According to DFT-r2SCAN, an In atom (bonded to 5 O; 3.39 Å from the defect) at an O vacancy holding one H (charge +1; as H on metal; the missing O was bonded to 2 In and 2 Zn; nearest metals Zn at 1.7 Å, Zn at 1.8 Å, In at 2.5 Å, In at 2.7 Å and Zn at 3.6 Å) in amorphous indium gallium zinc oxide with an atomic ratio of In:Ga:Zn = 3:1:1 (remark: not checked against measurements; a learned potential made the glass; without the cell's charged background, about 0.2 eV higher per unit of positive charge; with the core hole its sign may differ) has an initial-state In 1s core-level binding energy shift relative to the In average in the defect-free film of 0.09 eV and an initial-state ΔBE(In 1s) vs. the same atom without the defect of 0.08 eV.
According to DFT-r2SCAN, an In atom (bonded to 5 O; 3.76 Å from the defect) at an O vacancy with one H 2.1 Å away (charge -1; as H on metal; the missing O was bonded to 2 Ga and 1 Zn; the metals nearest to the vacant site are Ga at 1.6 Å, Zn at 1.9 Å, Ga at 1.9 Å, Ga at 2.7 Å and Zn at 3.4 Å) in amorphous indium gallium zinc oxide with an atomic ratio of In:Ga:Zn = 2:1:1 (remark: not checked against measurements; a learned potential made the glass; it may ionize in a larger cell; metals trap two of the electrons, and in HSE06 such forms are almost never as stable as charge +1; without the cell's charged background, about 0.2 eV higher per unit of positive charge; with the core hole its sign may differ) has an initial-state In 1s core-level binding energy shift relative to the In average in the defect-free film of 0.31 eV and an initial-state ΔBE(In 1s) vs. the same atom without the defect of 0.03 eV.
According to DFT-r2SCAN, an In atom (with a share of the trapped electrons; neighbours O at 2.11, 2.13 and 2.18 Å; nearest metal Ga at 2.75 Å; 1.49 Å from the defect) at an O vacancy (charge 0; the missing O was bonded to 1 In and 2 Ga; nearest metals In at 1.5 Å, Ga at 1.8 Å, Ga at 2.5 Å, Ga at 3.0 Å and Ga at 3.6 Å) in a-InGaO (In:Ga = 1:1) (remark: not checked against measurements; a learned potential made the glass; with the core hole its sign may differ) has an initial-state In 1s core-level binding energy shift relative to the In average in the defect-free film of 0.48 eV and an initial-state ΔBE(In 1s) vs. the same atom without the defect of 0.26 eV.
At the DFT-r2SCAN level, an In atom (bonded to 6 O; to 5 O without the defect; 2.56 Å from the defect) at interstitial H (charge +1; as a hydroxyl; nearest metals Zn at 2.4 Å, Zn at 2.5 Å, In at 2.6 Å, Ga at 2.6 Å and Ga at 2.8 Å) in amorphous In-Ga-Zn oxide (In:Ga:Zn = 4:1:1) (remark: not checked against measurements; a learned potential made the glass; without the cell's charged background, about 0.2 eV higher per unit of positive charge; with the core hole its sign may differ) shows an initial-state In 1s core-level binding energy shift relative to the In average in the defect-free film of 0.06 eV and an initial-state ΔBE(In 1s) vs. the same atom without the defect of 0.46 eV.
At the DFT-r2SCAN level, an In atom (bonded to 5 O; 3.82 Å from the defect) at an O vacancy holding one H (charge +1; as H on metal; the missing O was bonded to 2 In and 1 Ga; nearest metals Ga at 1.8 Å, In at 2.2 Å, In at 2.3 Å, In at 3.6 Å and Ga at 3.7 Å) in amorphous In-Ga-Zn oxide (In:Ga:Zn = 3:2:1) (remark: not checked against measurements; a learned potential made the glass; without the cell's charged background, about 0.2 eV higher per unit of positive charge; with the core hole its sign may differ) shows an initial-state In 1s core-level binding energy shift relative to the In average in the defect-free film of 0.14 eV and an initial-state ΔBE(In 1s) vs. the same atom without the defect of 0.09 eV.
At the DFT-r2SCAN level, an In atom (bonded to 6 O; 3.99 Å from the defect) at an O vacancy (charge 0; the missing O was bonded to 3 In; nearest metals In at 1.9 Å, In at 2.0 Å, In at 2.5 Å, Zn at 3.0 Å and Zn at 3.1 Å) in a-InZnO (In:Zn = 2:1) (remark: not checked against measurements; a learned potential made the glass; with the core hole its sign may differ) shows an initial-state In 1s core-level binding energy shift relative to the In average in the defect-free film of 0.51 eV and an initial-state ΔBE(In 1s) vs. the same atom without the defect of 0.34 eV.
At the DFT-r2SCAN level, an In atom (with a share of the trapped electrons; neighbours O at 2.09, 2.11 and 2.15 Å; nearest metal In at 2.78 Å; 4.36 Å from the defect) at interstitial H (charge -1; as a hydroxyl; nearest metals Zn at 2.2 Å, In at 2.3 Å, In at 2.6 Å, In at 2.8 Å and In at 3.4 Å) in a-InZnO (In:Zn = 5:1) (remark: not checked against measurements; a learned potential made the glass; it may ionize in a larger cell; metals trap two of the electrons, and in HSE06 such forms are almost never as stable as charge +1; without the cell's charged background, about 0.2 eV higher per unit of positive charge; with the core hole its sign may differ) shows an initial-state In 1s core-level binding energy shift relative to the In average in the defect-free film of 0.17 eV and an initial-state ΔBE(In 1s) vs. the same atom without the defect of 0.02 eV.
At the DFT-r2SCAN level, an In atom (bonded to 5 O; to 6 O without the defect; 2.39 Å from the defect) at an O vacancy (charge +2; the missing O was bonded to 4 In; nearest metals In at 2.1 Å, In at 2.4 Å, In at 2.4 Å, In at 2.7 Å and In at 3.6 Å) in amorphous indium gallium zinc oxide with an atomic ratio of In:Ga:Zn = 10:1:1 (remark: not checked against measurements; a learned potential made the glass; without the cell's charged background, about 0.2 eV higher per unit of positive charge; with the core hole its sign may differ) shows an initial-state In 1s core-level binding energy shift relative to the In average in the defect-free film of 0.17 eV and an initial-state ΔBE(In 1s) vs. the same atom without the defect of 0.32 eV.
According to DFT-r2SCAN, an In atom (bonded to 5 O; to 6 O without the defect; 2.76 Å from the defect) at an O vacancy holding one H (charge -1; as H on metal; the missing O was bonded to 3 In and 1 Zn; nearest metals Zn at 1.8 Å, In at 1.9 Å, Zn at 2.0 Å, In at 2.8 Å and In at 3.7 Å) in amorphous In-Zn oxide (In:Zn = 1:3) (remark: not checked against measurements; a learned potential made the glass; it may ionize in a larger cell; metals trap two of the electrons, and in HSE06 such forms are almost never as stable as charge +1; includes a lasting rearrangement of the glass; without the cell's charged background, about 0.2 eV higher per unit of positive charge; with the core hole its sign may differ) has an initial-state In 1s core-level binding energy shift relative to the In average in the defect-free film of 0.06 eV and an initial-state ΔBE(In 1s) vs. the same atom without the defect of 0.07 eV.